compound & space group & case & experimental value & functional & remark & work function [eV] \\
\hline
C & R-3m, No. 166 & freestanding sheet, 1 layer & C (graphene): work function = 4.5 eV (monolayer, neutral graphene) & optB88-vdW & - & 4.41 \\
WTe$_{2}$ & - & As incorporated on the Te sublattice in a sheet, 1 in 24 & - & DFT (PBE) & doubtful & 4.82 \\
SnCu & - & (10-10)-oriented film, about 11 Å thick, with Bi for the outermost Sn & - & RPBE & - & 3.85 \\
PtNi$_{2}$ & - & (001)-oriented film, about 12 Å thick ({110} on the underlying cubic axes), with Ru for the outermost Ni & - & DFT (PBEsol) & - & 4.75 \\
B2 MnV (110) & - & 6.0 Å film & - & DFT (PBEsol) & doubtful & 4.87 \\
inverse Heusler Fe$_{2}$NiSi (110) & - & 3.9 Å film & - & DFT (PBE) & - & 4.59 \\
CoPt$_{2}$Ni (110) & Pmmm, No. 47 & 4.4 Å film & - & DFT (PBE) & - & 5.28 \\
BaAu$_{2}$PbO$_{4}$ (010) & C2/m, No. 12 & 5.7 Å film & - & PW91 & - & 4.39 \\
ScNbGa$_{2}$ (110) & P4/mmm, No. 123 & 6.1 Å film & - & DFT (PBEsol) & - & 3.91 \\
TaB (001) & Fm-3m, No. 225 & 13.8 Å film & TaB (Cmcm): work function = 2.9 eV & DFT (PBEsol) & - & 4.96 \\
HfZrTiN3 & Imm2 & (010) surface, 8.9 Å film & - & DFT (PBEsol) & - & 2.41 \\
TeSe (110) & P4/mmm, No. 123 & 11.6 Å film & - & MS2 & - & 4.91 \\